DFT results

formula, space group, system, theory, change in cell volume [%]
GaAgOS, No. 156, at 2.5 GPa, PBEsol, -2.806